Computed values

| Formula | Case | Theory | Remark | Result |
|---|---|---|---|---|
| P2O5-doped SiO2 glass (6.4 mol% P2O5) | - | r2SCAN | a learned potential made the glass | low-frequency dielectric constant 4.110 |
| SiO2-MgO-CaO glass (molar ratio 75:19:6) | - | r2SCAN with HSE06's shift | a learned potential made the glass | calculated band gap energy by the Tauc method 6.602 eV; refractive index at 633 nm 1.525 |
| melt-quenched amorphous indium-gallium-zinc-oxygen (14.3 at.% In, 14.3 at.% Ga, 14.3 at.% Zn and 57.1 at.% O) | oxygen-site carbon, mean over sites | HSE06 | this method failed its lab check; a learned potential made the glass; often metastable | (-2/-1) CTL above the VBM 2.70 eV; (-2/-1) CTL below the CBM -0.01 eV; (-1/+1) CTL above the VBM 2.92 eV; (-1/+1) CTL below the CBM -0.23 eV; (-2/0) CTL above the VBM 2.95 eV; (-2/0) CTL below the CBM -0.26 eV |
| Al2O3-doped Ta2O5 glass (15 mol% Al2O3) | - | r2SCAN with HSE06's shift | a learned potential made the glass | calculated band gap energy by the Tauc method 4.719 eV; refractive index at 633 nm 2.030 |
| Hf16.67O66.67Si16.67 glass | Ce on the Si site | HSE06 | this method failed its lab check; a learned potential made the glass | σ[ε(0/-1)] over sites, level referenced to the VBM 0.41 eV |
| Al2O3-Y2O3-HfO2 glass (molar ratio 52.2:24.8:23) | - | r2SCAN | a learned potential made the glass | low-frequency dielectric constant 13.132 |
| amorphous Hf70Al23Ta7 oxide | - | r2SCAN+rVV10 | a learned potential made the glass | harmonic phonon specific heat at 100 K 0.123 kJ/(kg K); harmonic phonon specific heat at 150 K 0.185 kJ/(kg K); harmonic phonon specific heat at 200 K 0.237 kJ/(kg K); harmonic phonon specific heat at 250 K 0.276 kJ/(kg K); harmonic phonon specific heat at room temperature 0.305 kJ/(kg K); harmonic phonon specific heat at 400 K 0.344 kJ/(kg K) |
| O71.43Ta28.57 glass | H at an interstitial site | HSE06 | this method missed its lab check; a learned potential made the glass | standard deviation of the vertical -1 → 0 trap level above the valence band edge, taken over sites 0.28 eV |
| B61C31N8 glass (mass density 1.539 g cm⁻³) | - | r2SCAN+rVV10 | a learned potential made the glass | pressure (p) -4.2 GPa |
| amorphous Ta95Al5 oxide | - | r2SCAN+rVV10 | a learned potential made the glass | average Born dynamical charge of aluminum 3.37 e; average Born dynamical charge of oxygen -2.49 e; average Born dynamical charge of tantalum 6.25 e |
| Al50N50 glass | holes trapped by the film itself | HSE06 | this method failed its lab check in oxides; a learned potential made the glass | σ[ε(+2/+1)] over sites, level referenced to the VBM 0.58 eV; σ[ε(+1/0)] over sites, level referenced to the VBM 0.09 eV; σ[ε(+2/0)] over sites, level referenced to the VBM 0.31 eV |
| B0.79H0.21 glass (mass density 2.134 g cm⁻³) | - | r2SCAN+rVV10 | a learned potential made the glass | Young's modulus 286.288 GPa; average coordination number 6.151; mean bond length ⟨d⟩ 1.769 Å; energy of formation from the elements 0.114 eV per atom; pressure (p) 7.700 GPa |